Calculated properties

Within LDA, B-doped wurtzite Al0.75Sc0.25N with B on 8.33% of cation sites (stress-free, one quasi-random Al32Sc12B4N48 cell, lowest unconstrained path found for polarization reversal in 48 formula units) (remark: not checked against measurements) is found to have an activation barrier for ferroelectric switching of 40.3 meV per formula unit. strontium-doped HfO2 in the polar Pca2_1 phase, Sr on 3.12% of cation sites with compensating V_O on 1.56% of O sites ((111) film at -3% biaxial strain, one quasi-random Hf31SrO63 cell, lowest unconstrained path found for polarization reversal in 32 formula units) was studied in r²SCAN (remark: not checked against measurements; the path passes a structure below both polar states), where its activation barrier for ferroelectric switching equals 23.2 meV per formula unit. Within r²SCAN, wurtzite Al0.75Sc0.25N co-doped with Zn on 2.08% of cation sites and O on 2.08% of anion sites (stress-free, one quasi-random Al35Sc12ZnN47O cell, lowest unconstrained path found for polarization reversal in 48 formula units) (remark: not checked against measurements) is found to have an activation barrier for ferroelectric switching of 76.0 meV per formula unit. polar orthorhombic (Pca21) HfO2 with Al on 12.5% of the cation sites and compensating vacancies on 3.12% of the O sites, with the dopants filling adjacent cation planes in turn, normal to the polar phase's c axis (stress-free, Hf28Al4O62 cell, lowest unconstrained path found for polarization reversal in 32 formula units) was studied in r²SCAN (remark: not checked against measurements), where its activation barrier for ferroelectric switching equals 33.5 meV per formula unit. B-doped wurtzite AlN with B on 8.33% of cation sites ((0001) film at +1% biaxial strain, one quasi-random Al44B4N48 cell, lowest unconstrained path found for polarization reversal in 48 formula units) was studied in PBEsol (remark: not checked against measurements), where its activation barrier for ferroelectric switching equals 80.2 meV per formula unit. Within RPA@r²SCAN on r²SCAN+rVV10 geometries, AlN in the B4 (wurtzite) structure ((0001) film at -1% biaxial strain, uniform polarization reversal through the layered hexagonal structure) (remark: not checked against measurements) is found to have an activation barrier for ferroelectric switching of 517.4 meV per formula unit. cation-codoped polar orthorhombic HfO2 containing Ga (12.5% of cation sites) and Nb (12.5% of cation sites) (stress-free, one quasi-random Hf24Ga4Nb4O64 cell, lowest unconstrained path found for polarization reversal in 32 formula units) was studied in HSE06 on r²SCAN+rVV10 geometries (remark: not checked against measurements; the saddle is unconfirmed), where its activation barrier for ferroelectric switching equals 4.0 meV per formula unit. Within HSE06 on r²SCAN+rVV10 geometries, gadolinium-doped Hf0.5Zr0.5O2 in the polar Pca2_1 phase, Gd on 6.25% of cation sites with compensating V_O on 1.56% of O sites ((001) film at -1% biaxial strain, one quasi-random Hf15Zr15Gd2O63 cell, uniform polarization reversal through the tetragonal structure) (remark: not checked against measurements) is found to have an activation barrier for ferroelectric switching of 45.0 meV per formula unit. Within PBEsol, Lu-doped wurtzite Ga0.75Sc0.25N with Lu on 12.5% of cation sites (stress-free, one quasi-random Ga30Sc12Lu6N48 cell, uniform polarization reversal through the layered hexagonal structure) (remark: not checked against measurements) is found to have an activation barrier for ferroelectric switching of 161.4 meV per formula unit, an energy of the switched state relative to the initial state, with the dopant sites unchanged of 2.9 meV per formula unit and a P_sp (half the switching charge along c) of 109.7 μC cm⁻². Lu-doped wurtzite AlN with Lu on 33.3% of cation sites ((0001) film at -2% biaxial strain, one quasi-random Al32Lu16N48 cell, lowest unconstrained path found for polarization reversal in 48 formula units) was studied in HSE06 on r²SCAN+rVV10 geometries (remark: not checked against measurements), where its activation barrier for ferroelectric switching equals 39.1 meV per formula unit. Within LDA, Pca21-phase ZrO2 doped with 3.12% Ga and 3.12% Sc (cation-site basis) and containing 1.56% compensating O vacancies (O-site basis) (stress-free, one quasi-random Zr30GaScO63 cell, uniform polarization reversal with oxygen crossing the cation planes, through Pbcm) (remark: not checked against measurements) is found to have an activation barrier for ferroelectric switching of 119.4 meV per formula unit, an energy of the switched state relative to the initial state, with the dopant sites unchanged of 2.3 meV per formula unit and a P_sp (half the switching charge along c) of 67.9 μC cm⁻². Sc-doped wurtzite GaN (41.7% of cations replaced), dopants in full columns along [0001] (stress-free, Ga28Sc20N48 cell, lowest unconstrained path found for polarization reversal in 48 formula units) was studied in LDA (remark: not checked against measurements), where its activation barrier for ferroelectric switching equals 80.9 meV per formula unit. polar orthorhombic (Pca21) Hf0.5Zr0.5O2 with Gd on 12.5% of the cation sites and Ta on 12.5% of the cation sites (stress-free, one quasi-random Hf12Zr12Gd4Ta4O64 cell, uniform polarization reversal through the tetragonal structure) was studied in PBEsol (remark: not checked against measurements), where its activation barrier for ferroelectric switching equals 36.5 meV per formula unit, its energy of the switched state relative to the initial state, with the dopant sites unchanged equals -4.1 meV per formula unit and its P_sp (half the switching charge along c) equals 52.9 μC cm⁻². polar orthorhombic (Pca21) HfO2 with Y on 6.25% of the cation sites, Si on 3.12% of the cation sites and compensating vacancies on 1.56% of the O sites (stress-free, one quasi-random Hf29Y2SiO63 cell, uniform polarization reversal through the tetragonal structure) was studied in r²SCAN (remark: not checked against measurements), where its activation barrier for ferroelectric switching equals 56.9 meV per formula unit, its energy of the switched state relative to the initial state, with the dopant sites unchanged equals 40.5 meV per formula unit and its P_sp (half the switching charge along c) equals 43.8 μC cm⁻². polar orthorhombic (Pca21) HfO2 with Sr on 6.25% of the cation sites and compensating vacancies on 3.12% of the O sites, with the dopants filling adjacent cation planes in turn, normal to the polar phase's b axis (stress-free, Hf30Sr2O62 cell, uniform polarization reversal through the tetragonal structure) was studied in r²SCAN (remark: not checked against measurements; the tetragonal structure is no minimum here, so the path may pass by others), where its activation barrier for ferroelectric switching equals 99.0 meV per formula unit, its energy of the switched state relative to the initial state, with the dopant sites unchanged equals 45.4 meV per formula unit and its P_sp (half the switching charge along c) equals 42.3 μC cm⁻². polar orthorhombic (Pca21) Hf0.5Zr0.5O2 with Ga on 6.25% of the cation sites and compensating vacancies on 1.56% of the O sites ((001) film at -2% biaxial strain, one quasi-random Hf15Zr15Ga2O63 cell, uniform polarization reversal with the polar and spacer layers swapping roles) was studied in PBEsol (remark: not checked against measurements), where its activation barrier for ferroelectric switching equals 48.4 meV per formula unit, its energy of the switched state relative to the initial state, with the dopant sites unchanged equals 27.9 meV per formula unit and its P_sp (half the switching charge along c) equals 52.1 μC cm⁻². wurtzite AlN with Gd on 16.7% of the cation sites ((0001) film at -1% biaxial strain, one quasi-random Al40Gd8N48 cell, lowest unconstrained path found for polarization reversal in 48 formula units) was studied in HSE06 on r²SCAN+rVV10 geometries (remark: not checked against measurements), where its activation barrier for ferroelectric switching equals 60.6 meV per formula unit. Within PBEsol, scandium-doped HfO2 in the polar Pca2_1 phase, Sc on 6.25% of cation sites with compensating V_O on 1.56% of O sites ((001) film at -3% biaxial strain, one quasi-random Hf30Sc2O63 cell, uniform polarization reversal with the polar and spacer layers swapping roles) (remark: not checked against measurements) is found to have an activation barrier for ferroelectric switching of 68.3 meV per formula unit, an energy of the switched state relative to the initial state, with the dopant sites unchanged of 19.9 meV per formula unit and a P_sp (half the switching charge along c) of 58.7 μC cm⁻². Within r²SCAN+rVV10, polar orthorhombic (Pca21) ZrO2 with Sc on 3.12% of the cation sites and F on 1.56% of the anion sites (stress-free, one quasi-random Zr31ScO63F cell, lowest unconstrained path found for polarization reversal in 32 formula units) (remark: not checked against measurements; its saddle is one of uniform reversal) is found to have an activation barrier for ferroelectric switching of 43.9 meV per formula unit. Within r²SCAN+rVV10, Y-doped wurtzite Al0.67Sc0.33N with Y on 8.33% of cation sites ((0001) film at +3% biaxial strain, one quasi-random Al28Sc16Y4N48 cell, uniform polarization reversal through the layered hexagonal structure) (remark: not checked against measurements) is found to have an activation barrier for ferroelectric switching of 76.4 meV per formula unit and an energy of the switched state relative to the initial state, with the dopant sites unchanged of 2.9 meV per formula unit. polar orthorhombic HfO2 with Ce substituting for 6.25% of the cations ((111) film at -1% biaxial strain, one quasi-random Hf30Ce2O64 cell, uniform polarization reversal with the polar and spacer layers swapping roles) was studied in r²SCAN+rVV10 (remark: not checked against measurements; another path to the same state is lower), where its activation barrier for ferroelectric switching equals 80.4 meV per formula unit. Within LDA, polar orthorhombic ZrO2 with Ce substituting for 12.5% of the cations (stress-free, one quasi-random Zr28Ce4O64 cell, lowest unconstrained path found for polarization reversal in 32 formula units) (remark: not checked against measurements) is found to have an activation barrier for ferroelectric switching of 14.7 meV per formula unit. Within LDA, Pca21-phase Hf0.5Zr0.5O2 doped with 12.5% Y and 6.25% Ti (cation-site basis) and containing 3.12% compensating O vacancies (O-site basis) (stress-free, one quasi-random Hf13Zr13Y4Ti2O62 cell, lowest unconstrained path found for polarization reversal in 32 formula units) (remark: not checked against measurements) is found to have an activation barrier for ferroelectric switching of 59.5 meV per formula unit. Within LDA, wurtzite Zn0.67Mg0.33O with Be on 8.33% of the cation sites (stress-free, one quasi-random Zn28Mg16Be4O48 cell, uniform polarization reversal through the layered hexagonal structure) (remark: not checked against measurements) is found to have an activation barrier for ferroelectric switching of 80.1 meV per formula unit, an energy of the switched state relative to the initial state, with the dopant sites unchanged of -1.3 meV per formula unit and a P_sp (half the switching charge along c) of 86.8 μC cm⁻².